{"formula": "BuOH adsorbed on Mo(110), with half a layer of O in threefold hollows (2×1)", "case": "0.89 intact molecules per nm²", "xc": "r2SCAN+rVV10", "shortest bond from adsorbate O to surface Mo [Å]": 2.36, "largest change in C-O bond length on adsorption [Å]": 0.050, "largest change in O-H bond length on adsorption [Å]": 0.012, "largest change in C-H bond length on adsorption [Å]": -0.011}